Computed values

| Compound | Space group | System | Method | Calculated band gap [eV] |
|---|---|---|---|---|
| Ni₄ZnAl | #12 | (100) face, 15.3 Å thick | GAM | 0.0 |
| In₂AlNP₂ | #44 | (010) face, 3.9 Å thick | LDA | 0.7 |
| CoAu₂Zn₅ | #139 | (100) face, 5.9 Å thick | r2SCAN | 0.0 |
| LuScInF₇ | #71 | - | HSE06 | 5.0 |
| Zr4InC2S | P-6m2 | (11-20) surface, 5.0 Å film | HISS | 0.0 |
| La₂Pd₂Cu | #71 | (100) face, 6.8 Å thick | HISS+SOC | 0.0 |
| IrSiTe | #14 | (010) face, 6.3 Å thick | HSE06 | 0.5 |
| YbPdPb | #189 | (101̄0) face, 20.3 Å thick | HSE12s | 0.0 |